* CaScNi2Ga2 (P-3m1, #164): HISS atomic volume 18.0 Å³ per atom
* TiNi2Pb (Fm-3m, #225), same cell size and shape as TiNi2Sn: PBEsol (remark: without LO-TO splitting) top zone-centre optical mode 208 cm^-1
* GaAlNP (R3m, #160): TPSS atomic volume 15.8 Å³ per atom
* ordered Ba0.25Sr0.75S (P4/mmm, #123): LDA formation energy per atom -2.27 eV per atom
* LiAg2NbSeS3 (Cm): PBE0 calculated bandgap energy 3.08 eV
* Cs3NbSe3Te (R3m, #160): r²SCAN+D3(BJ) mean electronic dielectric constant ε∞ 4.155, direction-averaged n(0) 2.038, signed birefringence (nε − nω) 0.020
* ZrTi2Ru (P4/mmm): WC+SOC density of electronic states g(E) within roughly 0.2 eV on either side of the Fermi level 1.034 states/eV per atom, average vF 3.070 10⁵ m/s
* GaAlBP3 (P3m1, #156), external pressure of 4 GPa: B1WC calculated lowest direct bandgap 2.204 eV
* NaIn3As2Te2 (P-4m2): PET-OMat-S (machine-learned potential) formation energy per atom -0.40 eV per atom
* NbTi2MoB4 (Amm2, #38), same cell size and shape as NbW2MoB4: PBEsol intrinsic resistivity at 300 K 14.9 μΩ cm
* ordered BaZn0.5Cd0.5Sn (C2/m, #12): HSE06 calculated bandgap energy 0.00 eV
* Zr2VAl3 (R-3m, #166), -2.4% [0001] uniaxial strain: r²SCAN unit-cell parameter a 5.338 angstrom, cell length c 12.75 angstrom, D_calc 4.978 g/cc, mean distance to the closest neighbouring atom 2.763 angstrom, distance from vanadium to the closest atom in its first coordination shell 2.624 angstrom, maximum distance from V to its first-shell neighbors 2.624 angstrom
* TaCdI4 (C2/m): r²SCAN+D3(BJ) (remark: doubtful: the cells may be in different spin or electronic states, so their differences needn't come from the stated change) D_calc 6.537 g/cc, mean distance to the closest neighbouring atom 2.837 angstrom, average distance from the Ta site to its 6 nearest neighbors 2.814 angstrom
* β-CoAl, +3% (111) biaxial strain: MS-PBEl density of electronic states g(E) within roughly 0.2 eV on either side of the Fermi level 0.457 states/eV per atom, average vF 2.671 10⁵ m/s, elastic strain energy 26.92 meV atom⁻¹, average in-plane normal stress (+ tensile, − compressive) 12.09 GPa
* GaBAs2 (P3m1, #156), (0001)-plane biaxial strain: +2.4%, cell clamped out of plane: HSE03 calculated bandgap energy 0.49 eV
* HfNb3Ta4Ge4 (Amm2): r²SCAN D_calc 11.63 g/cc, mean distance to the closest neighbouring atom 2.691 angstrom, unit-cell parameter a 5.405 angstrom, lattice parameter b 5.406 angstrom, cell length c 14.38 angstrom, mean Hf–neighbor distance (5 nearest neighbors) 2.740 angstrom
* CuAgHgSnSe4 (I-4, #82): MS2 calculated bandgap energy 0.00 eV
* MgMn4Sn (F-43m): OFR2 formation energy per atom 0.24 eV per atom
* MnTe (Cmc21), +2.4% uniaxial strain along [100]: r²SCAN total magnetic moment per atom 0.00 μB/atom
* Pb3MgGeTe5 (R3m, #160): r²SCAN wavenumber of the lowest-lying optical phonon at the Brillouin zone centre (negative if imaginary) -33.21 cm^-1
* MnFeNi10 (C2/m): MACE-MPA-0 (machine-learned potential) VRH shear modulus G 95.33 GPa, polycrystalline Young's modulus (Hill) 246.3 GPa, Poisson's ratio (Voigt–Reuss–Hill average) 0.292, polycrystalline longitudinal sound velocity 6.124 km s⁻¹, shear sound speed (polycrystalline) 3.321 km s⁻¹, θD from elastic constants 493.5 K
* Mo2CSi (Pmm2, #25): PBEsol Poisson's ratio (Voigt–Reuss–Hill average) 0.336, polycrystalline longitudinal sound velocity 6.969 km s⁻¹, shear sound speed (polycrystalline) 3.462 km s⁻¹, θD from elastic constants 496.8 K
* ordered In0.5Al0.5As0.25P0.75 (P3m1, #156): LDA calculated bandgap energy 0.96 eV
* ordered Ga0.5Al0.5P (R-3m, #166): PBEsol (remark: without LO-TO splitting) top zone-centre optical mode 463 cm^-1
* Ge11C (P3m1, #156): PBEsol atomic volume 21.0 Å³ per atom
* MgTl2SiSe4 (I-42m, #121): CAM-B3LYP calculated bandgap energy 3.52 eV
* KPtO6I (P312, #149): MACE-MPA-0+D3(BJ) (machine-learned potential) VRH shear modulus G 27.46 GPa, polycrystalline Young's modulus (Hill) 70.17 GPa, C11 142.5 GPa, C12 57.44 GPa, C13 26.13 GPa, C33 49.19 GPa
* ordered ZrS0.5Se0.5Te (P3m1, #156), +0.8% [11-20] uniaxial strain: r²SCAN+D3(BJ) strain averaged over the two transverse directions -0.247 %
* Sr3SeO6 (R-3, #148): PET-OMat-S+D3(BJ) (machine-learned potential) (remark: without LO-TO splitting) top zone-centre optical mode 692 cm^-1
* TaPd2Ni (P4/mmm), -2.4% biaxial strain in the (001) plane: PET-OMat-S (machine-learned potential) wavenumber of the lowest-lying optical phonon at the Brillouin zone centre (negative if imaginary) 78.86 cm^-1
* Mg2Pd (I4/mmm, #139), same cell size and shape as Ti2Pd: r²SCAN mean distance to the closest neighbouring atom 2.650 angstrom, average distance from the Mg site to its 14 nearest neighbors 2.951 angstrom
* W8Hg (I4/mmm), +3.6% uniaxial strain along [001]: r²SCAN unit-cell parameter a 9.515 angstrom, cell length c 3.294 angstrom, D_calc 18.61 g/cc, mean distance to the closest neighbouring atom 2.724 angstrom, distance from tungsten to the closest atom in its first coordination shell 2.641 angstrom, maximum distance from W to its first-shell neighbors 3.298 angstrom